First-principles data

crystal & symmetry & system & theory & remark & result \\
\hline
L21 Co2MnSb & - & - & WC & - & magnetization M 1.5 Bohr magnetons per atom \\
barium tantalum oxide Ba2TaO4 & I4/mmm & 4 GPa & PBEsol & - & atomic volume 15 Å³ per atom \\
cesium gold sulfide CsAu3S2 & P-3m1 & - & PBEsol+D3(BJ) & doubtful: it relaxed to a cell whose proportions differ from the given one's by over 8% & E_f -0.4 eV per atom \\
Mg2HgSTe2 & Imm2 & - & r²SCAN & - & lowest Γ-point phonon frequency excluding acoustic modes (imaginary reported as negative) 22.70 cm^-1; mean electronic dielectric constant ε_∞ 6.203; directionally averaged long-wavelength refractive index 2.491 \\
Ga5P2As2Sb & Imm2 & - & PET-OMAD-S (machine-learned potential) & - & Hill-averaged shear modulus G_H 37.37 GPa; Hill Young's modulus E_H 94.13 GPa; Poisson's ratio ν_H in the Hill approximation 0.259; estimated Vickers hardness (empirical correlation) 5.643 GPa; longitudinal sound velocity v_l (polycrystalline) 4.791 km s⁻¹; transverse acoustic velocity v_T in polycrystalline form 2.731 km s⁻¹ \\
Ga5C3N & P63mc & on the lattice of Al5C3N & r²SCAN & - & computed smallest direct gap 0.984 eV \\
strontium silver fluoride SrAg6F8 & R-3 & -3% uniaxial strain parallel to [1-100] & r²SCAN & without LO-TO splitting & maximum zone-center phonon frequency (no LO-TO splitting) 366 cm^-1 \\
cadmium aluminum indium oxide CdAlInO4 & Imma & - & mBEEF & - & effective mass of electrons 0.26 m_0 \\